DFT results

With r²SCAN+rVV10, we obtain for a vacant O site near the interface of the HfO2/SiO2 stack on the (110) face of Si (0.5 Å into the amorphous SiO2 from interface 1, the upper (110) face of Si against SiO2, total charge 0, reaction: Si-Si + H2O → Si-OH + H-Si) (remark: one path at one site in one model; not checked against measurements) an energy difference between final and initial states, E_f − E_i of -0.65 eV.